Calculated properties

The (100) surface of Ba2NbO(PO4)2F in P21 was studied in DFT-r2SCAN, where its γ_surf equals 0.4 J m⁻².

Cs₆CdSe₄ in No. 186 was studied in DFT-r2SCAN, where its atomic volume equals 43 A^3/atom.

Within optB86b-vdW, CuTa₂S₄ in No. 156 is found to have a calculated density of 7.45 g/cm3, a formation energy ΔEcp relative to the most competing phases of 27 meV atom⁻¹ and a D(EF) of 0.35 per eV per atom.

Within HSE06 with spin-orbit coupling where it matters, at 300 K, BiMgO₃ in No. 146 is found to have an n-type DOS effective mass md* at the HSE06 level of 1.08 m0.